Calculated properties

orthorhombic Ca4Ti3O10 (Pbca, orthorhombic)
functional: r²SCAN
theoretical density: 3.88 g/cm^3
signed distance to the hull of all other phases (positive above): 7 meV per atom
atomization energy per atom: 6.40 eV atom⁻¹

Pb2Sb2Te5 (P-3m1)
functional: r²SCAN+rVV10
theoretical density: 7.17 g/cm^3
signed distance to the hull of all other phases (positive above): 10 meV per atom
atomization energy per atom: 2.98 eV atom⁻¹

triclinic ReZn15Sn16Sb16P16 (P1, triclinic)
functional: r²SCAN+rVV10
theoretical density: 5.42 g/cm^3
signed distance to the hull of all other phases (positive above): 71 meV per atom
atomization energy per atom: 3.08 eV atom⁻¹
electronic density of states at the Fermi level N(E_F): 0.14 per eV per atom

rhombohedral PrTh (R-3m, rhombohedral)
functional: r²SCAN+D4
theoretical density: 9.16 g/cm^3
signed distance to the hull of all other phases (positive above): 21 meV per atom
electronic density of states at the Fermi level N(E_F): 1.06 per eV per atom

ZrTaS4 (P2/m)
functional: optB86b-vdW
theoretical density: 5.38 g/cm^3
signed distance to the hull of all other phases (positive above): 35 meV per atom
electronic density of states at the Fermi level N(E_F): 0.36 per eV per atom

orthorhombic LaNiB3O7 (Cmme, orthorhombic)
functional: r²SCAN+U+rVV10
theoretical density: 5.22 g/cm^3
signed distance to the hull of all other phases (positive above): -28 meV per atom

orthorhombic BeGeN2 (Pna2_1, orthorhombic)
functional: r²SCAN
theoretical density: 4.96 g/cm^3
signed distance to the hull of all other phases (positive above): -161 meV per atom
atomization energy per atom: 5.08 eV atom⁻¹

tetragonal TaVW (I4mm, tetragonal)
functional: r²SCAN
theoretical density: 14.67 g/cm^3
atomization energy per atom: 6.91 eV atom⁻¹
electronic density of states at the Fermi level N(E_F): 1.022 per eV per atom

tetragonal CuCd2GaS4 (I-42m, tetragonal)
functional: r²SCAN
theoretical density: 4.63 g/cm^3
signed distance to the hull of all other phases (positive above): 26 meV per atom
atomization energy per atom: 3.32 eV atom⁻¹

rhombohedral MnTi3V8O28 (R-3, rhombohedral)
functional: r²SCAN
theoretical density: 2.84 g/cm^3
signed distance to the hull of all other phases (positive above): 8 meV per atom
atomization energy per atom: 5.99 eV atom⁻¹

ferroelectric orthorhombic ZrO2
functional: r²SCAN
theoretical density: 5.99 g/cm^3
signed distance to the hull of all other phases (positive above): 17 meV per atom
atomization energy per atom: 7.52 eV atom⁻¹
observed: ZrO2 (P21/c): cohesive energy 7.59 eV per atom (atomization enthalpy at 298 K, from measured heats, thermochemical cycle); ZrO2 (monoclinic, P21/c): density 5.7 g/cm³

Nd2Al3Ge (Pmm2)
functional: r²SCAN+rVV10
theoretical density: 5.34 g/cm^3
signed distance to the hull of all other phases (positive above): 17 meV per atom
electronic density of states at the Fermi level N(E_F): 0.33 per eV per atom

trigonal CaMg2N2 (P-3m1, trigonal)
functional: r²SCAN+rVV10
theoretical density: 2.99 g/cm^3
signed distance to the hull of all other phases (positive above): -56 meV per atom
atomization energy per atom: 4.12 eV atom⁻¹

monoclinic Hg5In2S8 (C2, monoclinic)
functional: r²SCAN
theoretical density: 6.29 g/cm^3
signed distance to the hull of all other phases (positive above): 47 meV per atom
atomization energy per atom: 2.43 eV atom⁻¹

triclinic Ag16Cd7MoSi8O32 (P1, triclinic)
functional: r²SCAN
theoretical density: 6.45 g/cm^3
signed distance to the hull of all other phases (positive above): 147 meV per atom
atomization energy per atom: 4.40 eV atom⁻¹

tetragonal Ba2ZnN2 (I4/mmm, tetragonal)
functional: r²SCAN
theoretical density: 5.43 g/cm^3
signed distance to the hull of all other phases (positive above): -55 meV per atom
atomization energy per atom: 3.64 eV atom⁻¹

rhombohedral CdAlSbTe (R3m, rhombohedral)
functional: r²SCAN
theoretical density: 5.04 g/cm^3
signed distance to the hull of all other phases (positive above): 18 meV per atom
atomization energy per atom: 2.77 eV atom⁻¹

monoclinic Hf2Zr2N3 (C2/m, monoclinic)
functional: PBEsol
theoretical density: 10.40 g/cm^3
signed distance to the hull of all other phases (positive above): 5 meV per atom
electronic density of states at the Fermi level N(E_F): 0.35 per eV per atom

perovskite KMgF3
functional: r²SCAN+rVV10
theoretical density: 3.21 g/cm^3
signed distance to the hull of all other phases (positive above): -27 meV per atom
atomization energy per atom: 4.70 eV atom⁻¹
observed: density 3.2 g/cm³

trigonal LiSr17Cu18P18 (P3m1, trigonal)
functional: HSE06
theoretical density: 4.74 g/cm^3
signed distance to the hull of all other phases (positive above): 10 meV per atom

rhombohedral Na3Mg2In3 (R-3m, rhombohedral)
functional: r²SCAN+rVV10
theoretical density: 4.01 g/cm^3
signed distance to the hull of all other phases (positive above): 47 meV per atom
atomization energy per atom: 2.01 eV atom⁻¹
electronic density of states at the Fermi level N(E_F): 0.27 per eV per atom

Li2TeCl6 (P321)
functional: r²SCAN+rVV10
theoretical density: 2.90 g/cm^3
signed distance to the hull of all other phases (positive above): 21 meV per atom
atomization energy per atom: 2.87 eV atom⁻¹

tetragonal ordered Cd0.5Zn0.5Te (I-42d, tetragonal)
functional: r²SCAN+rVV10
theoretical density: 5.72 g/cm^3
signed distance to the hull of all other phases (positive above): 3 meV per atom
atomization energy per atom: 2.51 eV atom⁻¹

orthorhombic NaCuHf2Se5 (Cmcm, orthorhombic)
functional: r²SCAN+rVV10
theoretical density: 6.74 g/cm^3
signed distance to the hull of all other phases (positive above): -4 meV per atom
atomization energy per atom: 4.91 eV atom⁻¹

tetragonal Sr3Co2O4Cl2 (I4/mmm, tetragonal)
functional: r²SCAN
theoretical density: 4.80 g/cm^3
signed distance to the hull of all other phases (positive above): 44 meV per atom
atomization energy per atom: 4.90 eV atom⁻¹

monoclinic TbMoO4Cl (C2/m, monoclinic)
functional: r²SCAN
theoretical density: 4.83 g/cm^3
signed distance to the hull of all other phases (positive above): -38 meV per atom

zinc-blende Ge0.5Si0.5
functional: r²SCAN+rVV10
theoretical density: 3.95 g/cm^3
signed distance to the hull of all other phases (positive above): 14 meV per atom
atomization energy per atom: 4.43 eV atom⁻¹

YF3 (P-3c1)
functional: r²SCAN+rVV10
theoretical density: 5.34 g/cm^3
signed distance to the hull of all other phases (positive above): 21 meV per atom
atomization energy per atom: 6.27 eV atom⁻¹
observed: YF3 (Pnma): cohesive energy 6.14 eV per atom (heats of formation); YF3 (orthorhombic YF3 type, Pnma): density 5.069 g/cm³ (X-ray density, X-ray diffraction)

monoclinic RhGaGe (P2_1/m, monoclinic)
functional: r²SCAN
theoretical density: 8.08 g/cm^3
signed distance to the hull of all other phases (positive above): 147 meV per atom
electronic density of states at the Fermi level N(E_F): 0.32 per eV per atom

RbP3O8 (Pc)
functional: r²SCAN
theoretical density: 2.36 g/cm^3
signed distance to the hull of all other phases (positive above): -1 meV per atom
atomization energy per atom: 5.04 eV atom⁻¹

orthorhombic GdPt (Pnma, orthorhombic)
functional: BEEF-vdW
theoretical density: 12.44 g/cm^3
electronic density of states at the Fermi level N(E_F): 0.72 per eV per atom

tetragonal CeRu2Si2 (I4/mmm, tetragonal)
functional: r²SCAN
theoretical density: 7.72 g/cm^3
signed distance to the hull of all other phases (positive above): -158 meV per atom
atomization energy per atom: 6.12 eV atom⁻¹
electronic density of states at the Fermi level N(E_F): 0.64 per eV per atom